Computed values

Q: What does r²SCAN+rVV10 give for SnI4 on unpassivated, bare Cu(111) (coverage 1.14 per nm², reacted: split into SnI2 (on Cu) and 2 × I (on Cu), 2 I-Sn bonds opened)?
A: The net Bader charge on the adsorbate's original atoms is -0.74 e and the work function change on adsorption is -0.45 eV.

Task: estimate the r²SCAN+rVV10 result for HCl on the bare (110) surface of rutile SnO2 (coverage 0.78 per nm², reacted: split into Cl (on Sn) and H (on O), 1 Cl-H bond opened).
Answer: net Bader charge on the adsorbate's original atoms 0.02 e and vacuum level shift on adsorption 0.00 eV

Q: What does r²SCAN+rVV10 give for MoOCl4/θ-TaN(0001), bare Ta termination (coverage 1.12 per nm², reacted: split into MoCl2 (on Ta), O (on Ta) and 2 × Cl (on Ta), 1 Mo-O and 2 Mo-Cl bonds opened) (remark: the surface is metastable, as it has a lower form)?
A: The net Bader charge on the adsorbate's original atoms is -3.62 e and the work function change on adsorption is -1.11 eV.

Task: estimate the r²SCAN+rVV10 result for HF adsorbed on the clean β-Si3N4(0001) surface (coverage 0.67 per nm², reacted: split into F (on Si) and H (on N), 1 F-H bond opened) (remark: the surface is metastable, as it has a lower form).
Answer: net Bader charge on the adsorbate's original atoms -0.46 e and vacuum level shift on adsorption -0.01 eV

Task: estimate the r²SCAN+rVV10 result for SiH2Cl2 on unpassivated, bare Ir(111) (coverage 0.98 per nm², reacted: split into SiCl2 (on Ir) and 2 × H (on Ir), 2 Si-H bonds opened).
Answer: net Bader charge on the adsorbate's original atoms 0.79 e and work function change on adsorption -0.25 eV

Task: estimate the r²SCAN+rVV10 result for adsorbed O3 on clean RuAl(110) (coverage 1.00 per nm², reacted: split into 3 × O (on Al and Ru), 2 O-O bonds opened).
Answer: net Bader charge on the adsorbate's original atoms -3.67 e and work function change on adsorption 0.36 eV

Q: What does r²SCAN+rVV10 give for SiH4 adsorbed on bare Pt(111) (coverage 0.94 per nm², reacted: split into SiH (on Pt) and 3 × H (on Pt), 3 Si-H bonds opened)?
A: The net Bader charge on the adsorbate's original atoms is 1.46 e and the work function change on adsorption is -0.51 eV.

Task: estimate the r²SCAN+rVV10 result for HCl adsorbed on bare TiN(100) (coverage 0.86 per nm², reacted: split into Cl (on Ti) and H (on Ti), 1 Cl-H bond opened).
Answer: net Bader charge on the adsorbate's original atoms -1.19 e and work function change on adsorption 1.34 eV

Task: estimate the r²SCAN+rVV10 result for GeCl4 on unpassivated C54-TiSi2(001) (coverage 0.64 per nm², reacted: split into Ge (on Si) and 4 × Cl (on Ti), 4 Ge-Cl bonds opened) (remark: the thin slab distorts; the surface is metastable, as it has a lower form).
Answer: net Bader charge on the adsorbate's original atoms -2.13 e and work function change on adsorption 1.00 eV

Q: What does r²SCAN+rVV10 give for hydroxylated wurtzite ZnO(0001) (5.6 bridging OH per nm²) with adsorbed HCl (coverage 0.92 per nm², reacted: split into Cl (on Zn) and H (on O), 1 Cl-H bond opened) (remark: the slab has an unscreened polarization field)?
A: The net Bader charge on the adsorbate's original atoms is -0.10 e and the vacuum level shift on adsorption is 0.74 eV.

Task: estimate the r²SCAN+rVV10 result for HF adsorbed on fluorinated monoclinic HfO2(001), with 7.6 bridging F per nm² (coverage 0.95 per nm², reacted: split into F (on Hf) and H (on O), 1 F-H bond opened) (remark: one of several forms of this termination; the surface is metastable, as it has a lower form).
Answer: net Bader charge on the adsorbate's original atoms -0.08 e and vacuum level shift on adsorption 0.04 eV

Q: What does r²SCAN+rVV10 give for SiI4 adsorbed on bare Rh(111) (coverage 1.01 per nm², reacted: split into SiI (on Rh) and 3 × I (on Rh), 3 I-Si bonds opened)?
A: The net Bader charge on the adsorbate's original atoms is 0.68 e and the work function change on adsorption is -0.62 eV.